Relaxed structures from a DFT study of As on Ga's site next to C on As's site in GaAs (F-43m)

They can include metastable forms, forms that only their symmetry keeps from distorting, and reference structures, such as a clean host or a free molecule. Many lattices were held, and may come from another functional. Learned potentials proposed many of the starting structures, and made any amorphous part.

A supercell with the defect (219 As, 1 C and 220 Ga atoms, charge -1), relaxed in r2SCAN:
440
Lattice="8.5021 17.0043 -14.1698 -17.0042 -14.1703 -8.5019 -5.6681 22.6724 5.6679" pbc="T T T"
As -7.087 4.251 -21.255
Ga -8.514 5.657 -19.833
Ga -5.669 8.502 -19.834
Ga -8.501 11.336 -19.835
As -9.94 4.229 -18.424
As -7.09 7.08 -18.421
As -9.92 9.918 -18.42
As -4.25 9.918 -18.417
As -7.08 12.753 -18.416
As -9.918 15.588 -18.42
Ga -11.366 0.005 -17
Ga -8.509 2.831 -17.003
Ga -11.341 5.661 -17.004
Ga -5.668 5.669 -17.001
Ga -8.501 8.502 -17.002
Ga -2.829 8.507 -16.995
Ga -11.337 11.336 -17.004
Ga -5.657 11.34 -16.991
Ga 0.006 11.342 -16.993
Ga -8.5 14.172 -17.003
Ga -2.829 14.171 -16.995
Ga -11.338 17.004 -17.004
Ga -5.666 17.004 -17.001
Ga -8.502 19.838 -17.002
Ga -11.338 22.671 -17.002
As -12.822 -1.431 -15.656
As -9.925 1.414 -15.59
As -12.755 4.244 -15.588
As -7.088 4.25 -15.589
As -9.921 7.083 -15.59
As -4.25 7.085 -15.585
As -12.753 9.919 -15.587
As -7.084 9.919 -15.585
As -1.412 9.923 -15.577
As -4.229 12.749 -15.564
As -9.919 12.753 -15.588
As 1.416 12.752 -15.57
As -12.756 15.588 -15.587
As -7.082 15.585 -15.585
As -1.412 15.584 -15.58
As 4.246 15.582 -15.579
As -9.919 18.42 -15.587
As -4.249 18.42 -15.584
As -12.756 21.255 -15.586
As -7.085 21.254 -15.585
As -9.919 24.09 -15.587
Ga -11.381 -2.823 -14.214
Ga -8.509 0.001 -14.172
Ga -11.336 2.833 -14.169
Ga -5.669 2.836 -14.171
Ga -14.17 5.662 -14.172
Ga -8.503 5.669 -14.17
Ga -2.829 5.675 -14.164
Ga -11.337 8.5 -14.17
Ga -5.661 8.506 -14.165
Ga -14.17 11.338 -14.17
Ga -8.501 11.338 -14.169
Ga -11.337 14.171 -14.172
Ga -5.66 14.171 -14.165
Ga -14.178 17.008 -14.171
Ga -8.501 17.004 -14.17
Ga -2.831 17.003 -14.166
Ga 8.496 17 -14.164
Ga -11.338 19.838 -14.171
Ga -5.667 19.837 -14.167
Ga -0.002 19.831 -14.166
Ga -14.18 22.666 -14.163
Ga -8.503 22.672 -14.169
Ga -2.834 22.67 -14.169
Ga -11.337 25.507 -14.168
Ga -5.667 25.509 -14.167
Ga -8.5 28.342 -14.166
Ga 0.012 8.547 -14.125
Ga -2.79 11.346 -14.125
Ga 2.838 11.333 -14.139
Ga -0.004 14.173 -14.139
Ga 5.624 14.159 -14.125
Ga 2.823 16.96 -14.126
As -12.76 -4.247 -12.762
As -9.941 -1.421 -12.774
As -12.756 1.413 -12.759
As -7.085 1.417 -12.753
As -9.918 4.251 -12.751
As -4.251 4.253 -12.754
As -12.755 7.083 -12.753
As -7.085 7.086 -12.755
As -15.587 9.92 -12.753
As -9.92 9.919 -12.753
As -12.757 12.759 -12.751
As -7.083 12.753 -12.753
As -9.921 15.587 -12.754
As -12.756 18.422 -12.755
As -7.084 18.418 -12.75
As -15.604 21.255 -12.752
As -9.92 21.254 -12.753
As 1.416 21.252 -12.754
As 7.083 21.251 -12.752
As -12.755 24.089 -12.755
As -7.085 24.09 -12.753
As -1.417 24.089 -12.753
As 4.25 24.088 -12.753
As -9.918 26.924 -12.752
As 1.417 26.924 -12.755
As -1.411 7.093 -12.747
As -4.244 9.923 -12.748
As 1.402 9.989 -12.684
As -1.35 12.737 -12.685
As 4.183 12.769 -12.683
As 1.432 15.519 -12.684
As -15.607 15.609 -12.747
As -4.243 15.582 -12.748
As 7.077 15.582 -12.749
As -1.412 18.414 -12.747
As 4.245 18.412 -12.748
As -4.25 21.253 -12.75
As -4.25 26.929 -12.747
As -7.083 29.759 -12.749
Ga -14.175 -8.491 -11.348
Ga -11.341 -5.663 -11.343
Ga -14.177 -2.827 -11.346
Ga -8.514 -2.83 -11.346
Ga -11.338 0.002 -11.343
Ga -5.668 0.002 -11.335
Ga -14.17 2.83 -11.343
Ga -8.5 2.837 -11.335
Ga -11.336 5.668 -11.336
Ga -5.659 5.68 -11.333
Ga -14.17 8.501 -11.336
Ga -8.501 8.503 -11.335
Ga -2.79 8.546 -11.325
Ga -11.336 11.339 -11.335
Ga -5.658 11.342 -11.33
Ga -14.18 14.182 -11.338
Ga -8.501 14.171 -11.338
Ga -2.803 14.174 -11.338
Ga -17.05 17.049 -11.347
Ga -11.339 17.006 -11.338
Ga -5.661 17 -11.336
Ga -0.003 16.974 -11.337
Ga 5.623 16.96 -11.324
Ga -14.18 19.844 -11.342
Ga -8.501 19.837 -11.337
Ga -2.83 19.831 -11.334
Ga 2.826 19.828 -11.33
Ga -11.338 22.673 -11.336
Ga -5.667 22.671 -11.335
Ga 0 22.67 -11.336
Ga 5.667 22.671 -11.335
Ga -8.5 25.509 -11.335
Ga -2.832 25.508 -11.334
Ga 2.834 25.507 -11.336
Ga -0.001 28.342 -11.337
Ga -5.664 28.351 -11.324
Ga -2.835 31.178 -11.33
Ga 0.232 11.569 -11.103
Ga 2.601 13.938 -11.103
As -15.586 -9.915 -9.922
As -12.755 -7.084 -9.923
As -15.587 -4.251 -9.921
As -9.922 -4.251 -9.921
As -12.754 -1.417 -9.922
As -7.089 -1.417 -9.923
As -15.589 1.416 -9.923
As -9.918 1.417 -9.92
As -4.25 1.418 -9.918
As -12.755 4.249 -9.921
As -7.08 4.255 -9.918
As -1.417 4.253 -9.921
As -15.588 7.08 -9.924
As -9.92 7.084 -9.918
As -4.232 7.105 -9.924
As 1.417 7.102 -9.92
As -12.753 9.92 -9.919
As -7.083 9.92 -9.919
As -1.349 9.987 -9.937
As 4.181 9.988 -9.904
As -15.588 12.756 -9.919
As -9.918 12.755 -9.918
As -4.235 12.754 -9.92
C 1.417 12.753 -9.919
As -1.348 15.519 -9.902
As 4.18 15.519 -9.933
As -12.754 15.589 -9.918
As -7.084 15.585 -9.92
As -15.596 18.426 -9.923
As -9.921 18.42 -9.921
As -4.23 18.399 -9.915
As 1.419 18.404 -9.917
As -12.755 21.255 -9.92
As -7.082 21.25 -9.918
As -1.416 21.252 -9.917
As 4.248 21.253 -9.921
As -9.918 24.09 -9.92
As -4.251 24.09 -9.919
As 1.417 24.089 -9.919
As -7.084 26.926 -9.917
As -1.417 26.926 -9.917
As 4.251 26.924 -9.92
As -4.254 29.778 -9.897
As 1.415 29.758 -9.92
As -1.422 32.595 -9.914
As 4.249 32.592 -9.918
As 1.396 35.429 -9.898
Ga 2.601 11.57 -8.734
Ga 0.232 13.937 -8.733
Ga -17.006 -8.503 -8.5
Ga -14.172 -5.667 -8.503
Ga -17.003 -2.833 -8.503
Ga -11.338 -2.832 -8.503
Ga -14.171 0.001 -8.505
Ga -8.502 0.002 -8.502
Ga -17.005 2.832 -8.505
Ga -11.337 2.834 -8.503
Ga -5.666 2.836 -8.499
Ga -14.169 5.667 -8.503
Ga -8.501 5.669 -8.5
Ga -2.832 5.675 -8.502
Ga -17.005 8.501 -8.504
Ga -11.336 8.502 -8.501
Ga -5.662 8.505 -8.501
Ga -0.004 8.533 -8.499
Ga -14.17 11.339 -8.503
Ga -8.499 11.337 -8.501
Ga -2.804 11.332 -8.499
Ga -17.01 14.178 -8.507
Ga -11.336 14.172 -8.501
Ga -5.659 14.164 -8.509
Ga -14.177 17.01 -8.506
Ga -8.502 17.003 -8.504
Ga -2.791 16.96 -8.512
Ga 2.838 16.975 -8.495
Ga -11.338 19.839 -8.503
Ga -5.657 19.827 -8.505
Ga 0.007 19.828 -8.507
Ga -8.501 22.671 -8.502
Ga -2.833 22.671 -8.502
Ga 2.834 22.67 -8.502
Ga -5.666 25.509 -8.501
Ga 0.001 25.508 -8.501
Ga -2.832 28.348 -8.498
Ga 2.833 28.341 -8.503
Ga -0.003 31.176 -8.501
Ga 2.827 34.008 -8.499
As 1.432 9.987 -7.155
As -1.35 12.768 -7.153
As 1.399 15.518 -7.155
As -12.752 -9.919 -7.083
As -15.587 -7.086 -7.084
As -9.921 -7.086 -7.087
As -18.42 -4.251 -7.084
As -12.753 -4.252 -7.085
As -15.586 -1.416 -7.084
As -9.919 -1.417 -7.087
As -18.42 1.417 -7.083
As -12.754 1.417 -7.086
As -7.084 1.417 -7.084
As -9.92 4.25 -7.086
As -15.589 4.25 -7.087
As -4.249 4.252 -7.084
As -18.422 7.085 -7.085
As -12.754 7.084 -7.085
As -7.084 7.085 -7.084
As -1.415 7.09 -7.09
As -15.587 9.919 -7.087
As -9.919 9.92 -7.085
As -4.245 9.922 -7.089
As -18.423 12.755 -7.088
As -12.753 12.754 -7.084
As -7.082 12.755 -7.085
As -15.59 15.588 -7.087
As -9.918 15.587 -7.083
As -4.244 15.582 -7.091
As -12.756 18.421 -7.085
As -7.084 18.419 -7.087
As -1.412 18.412 -7.09
As -9.919 21.255 -7.085
As -4.25 21.252 -7.085
As 1.416 21.253 -7.085
As -7.084 24.09 -7.086
As -1.417 24.09 -7.085
As -4.251 26.926 -7.083
As 1.417 26.926 -7.083
As -1.419 29.763 -7.08
As 1.409 32.595 -7.083
Ga -11.336 -5.667 -5.666
Ga -14.169 -2.832 -5.666
Ga -8.503 -2.833 -5.666
Ga -17.002 0.001 -5.666
Ga -11.336 0 -5.668
Ga -5.668 0 -5.666
Ga -19.839 2.833 -5.666
Ga -14.171 2.834 -5.669
Ga -8.503 2.833 -5.666
Ga -2.834 2.835 -5.665
Ga -17.005 5.667 -5.668
Ga -11.336 5.667 -5.668
Ga -5.668 5.667 -5.665
Ga -0.002 5.674 -5.672
Ga -19.839 8.502 -5.666
Ga -14.17 8.502 -5.668
Ga -8.501 8.503 -5.667
Ga -2.833 8.503 -5.669
Ga 2.822 8.547 -5.712
Ga -17.006 11.338 -5.67
Ga -11.335 11.337 -5.668
Ga -5.66 11.337 -5.671
Ga -0.004 11.332 -5.698
Ga -14.172 14.172 -5.67
Ga -8.499 14.17 -5.668
Ga -2.791 14.16 -5.712
Ga 2.837 14.175 -5.699
Ga -11.337 17.005 -5.668
Ga -5.662 16.999 -5.673
Ga 0.01 16.96 -5.712
Ga -8.501 19.837 -5.669
Ga -2.829 19.831 -5.673
Ga -5.667 22.672 -5.669
Ga 0.001 22.671 -5.669
Ga -8.502 25.509 -5.668
Ga -2.832 25.509 -5.668
Ga -0.001 28.348 -5.667
Ga -5.661 28.35 -5.661
Ga -2.83 31.205 -5.672
Ga -0.03 34.006 -5.671
As -7.084 -1.418 -4.25
As -9.919 1.415 -4.25
As -12.754 4.25 -4.252
As -15.587 7.085 -4.251
As -9.919 7.084 -4.251
As 1.419 7.105 -4.274
As -12.753 9.92 -4.253
As -7.083 9.921 -4.253
As -1.414 9.921 -4.257
As -15.589 12.753 -4.253
As -9.918 12.754 -4.251
As -4.229 12.758 -4.271
As 1.417 12.753 -4.269
As -12.754 15.586 -4.252
As -7.081 15.587 -4.251
As -1.413 15.582 -4.261
As -9.919 18.42 -4.25
As -4.251 18.419 -4.254
As 1.413 18.399 -4.273
As -7.085 21.255 -4.251
As -1.417 21.252 -4.253
As -4.25 24.09 -4.253
As -1.417 26.926 -4.25
As -9.918 -4.252 -4.249
As -12.751 -1.418 -4.248
As -15.585 1.416 -4.249
As -4.251 1.416 -4.248
As -7.085 4.246 -4.246
As -18.422 4.25 -4.25
As -1.415 4.252 -4.249
As -21.257 7.085 -4.249
As -4.251 7.084 -4.249
As -18.421 9.92 -4.25
Ga -5.675 -2.841 -2.824
Ga -8.503 -0.004 -2.828
Ga -2.838 -0.004 -2.826
Ga -11.337 2.833 -2.834
Ga -5.672 2.822 -2.822
Ga -0.001 2.834 -2.831
Ga -14.17 5.667 -2.834
Ga -8.502 5.666 -2.833
Ga -2.835 5.667 -2.832
Ga -17.004 8.503 -2.833
Ga -11.336 8.502 -2.834
Ga -5.668 8.503 -2.834
Ga -0.001 8.504 -2.84
Ga -19.839 11.339 -2.833
Ga -14.17 11.337 -2.835
Ga -8.5 11.337 -2.834
Ga -2.83 11.337 -2.84
Ga -17.006 14.171 -2.836
Ga -11.336 14.17 -2.834
Ga -5.655 14.168 -2.844
Ga 0.006 14.164 -2.845
Ga -14.171 17.005 -2.835
Ga -8.501 17.003 -2.834
Ga -2.831 16.999 -2.842
Ga -11.338 19.838 -2.835
Ga -5.667 19.836 -2.835
Ga 0.003 19.827 -2.845
Ga -8.501 22.673 -2.833
Ga -2.833 22.672 -2.835
Ga -5.669 25.508 -2.835
Ga 0 25.509 -2.835
Ga -2.841 28.35 -2.841
As -7.082 1.395 -1.396
As -1.417 1.416 -1.415
As -9.919 4.248 -1.418
As -4.252 4.247 -1.415
As -12.753 7.085 -1.416
As -7.086 7.084 -1.417
As -1.416 7.085 -1.417
As -15.586 9.921 -1.416
As -9.919 9.92 -1.419
As -4.249 9.921 -1.419
As -12.755 12.753 -1.419
As -7.079 12.755 -1.422
As -1.415 12.754 -1.418
As -9.92 15.586 -1.418
As -4.248 15.587 -1.417
As -12.755 18.42 -1.417
As -7.085 18.421 -1.416
As -1.419 18.419 -1.421
As -9.919 21.256 -1.418
As -4.252 21.255 -1.417
As -7.084 24.09 -1.415
As -1.417 24.09 -1.419
As -4.252 26.925 -1.42
As -1.424 29.767 -1.423
Ga -2.84 2.826 0.005
Ga -5.669 5.666 0.001
Ga -8.502 8.502 0
Ga -2.834 8.502 0
Ga -11.336 11.337 -0.001
Ga -5.666 11.336 -0.001
Ga -14.171 14.172 0.001
Ga -8.501 14.17 0
Ga -2.831 14.17 0
Ga -11.336 17.004 0.001
Ga -5.668 17.003 0.001
Ga -8.504 19.837 0.002
Ga -2.836 19.837 0
Ga -5.668 22.672 0.002
Ga -2.836 25.508 -0.003
As -9.921 12.754 1.416
As -4.25 12.754 1.417
As -12.755 15.588 1.417
As -7.087 15.589 1.418
As -9.922 18.421 1.419
As -4.255 18.421 1.422
As -7.087 21.255 1.419
As -4.25 24.09 1.418
Ga -2.833 11.337 2.834
Ga -5.669 14.17 2.834
Ga -8.505 17.004 2.841
Ga -5.679 19.836 2.845
